Calculations on MgZr2Rh (P4mm) with EV93 yield a DOS near EF (about ±0.4 eV) of 0.593 states/eV per atom. Calculations on Ge7Si4C3 (Cm) with DFT (PBEsol) (remark: doubtful: it relaxed to a cell whose proportions differ from the given one's by over 8%) yield a DOS near EF (about ±0.4 eV) of 0.128 states/eV per atom. Calculations on P substituting for Ru in RuO2 (P42/mnm) (6.25% P) with SOGGA yield a DOS near EF (about ±0.4 eV) of 0.618 states/eV per atom. Calculations on Ba4Al (I4/m) with DFT (PBEsol) yield a DOS near EF (about ±0.4 eV) of 1.104 states/eV per atom. Calculations on the N_i^× defect in BaPtPd2Ga4 (R-3m) (32-atom simulation cell) with r2SCAN meta-GGA yield a DOS near EF (about ±0.4 eV) of 0.345 states/eV per atom. With mTASK, we obtain for PtPd9Au2 (P4/mmm) a DOS near EF (about ±0.4 eV) of 1.367 states/eV per atom. With r2SCAN meta-GGA, we obtain for the Ba_i^× defect in Ba2IrO6 (Fm-3m) (72-atom simulation cell) a DOS near EF (about ±0.4 eV) of 0.647 states/eV per atom. Calculations on the As_Se defect (site 3 of 3) in TaW3S5Se3 (P1) (site fraction 1/6) with r2SCAN+D3(BJ) yield a DOS near EF (about ±0.4 eV) of 0.374 states/eV per atom. With BEEF-vdW, we obtain for the Sn_Hf defect (10-fold site) in Hf3Te2 (I4/mmm) (site fraction 1/15) a DOS near EF (about ±0.4 eV) of 0.571 states/eV per atom. Calculations on the Nb_Ta^× defect in TaNb3C2 (Pmn2_1) (24-atom simulation cell) with HSE06 hybrid DFT yield a DOS near EF (about ±0.4 eV) of 0.209 states/eV per atom. Calculations on the F_N defect (next to 4 Hf and 2 W) in HfW3N2 (P4mm) (site fraction 1/8) with HSE06 hybrid DFT yield a DOS near EF (about ±0.4 eV) of 0.300 states/eV per atom. With rev-vdW-DF2, we obtain for the Au_Co defect in Nb3Mo3CoAl (R3) (site fraction 1/4) a DOS near EF (about ±0.4 eV) of 1.084 states/eV per atom, a spin polarization ratio near the Fermi energy of -0.31 %, a total spin magnetic moment of the cell of 5.145 μ_B and a maximum site-projected spin moment of 0.978 μ_B.